Computed values

## Ta(NtBu)(NEt2)3 adsorbed on bare Cu(111), 0.67 intact molecules per nm²
r2SCAN+rVV10 results
d_min(H_ads-Cu_surf): 1.98 Å
largest change in tantalum-nitrogen bond length on adsorption: 0.038 Å
largest change in carbon-hydrogen bond length on adsorption: 0.031 Å
maximum change in C–C bond length upon adsorption: -0.011 Å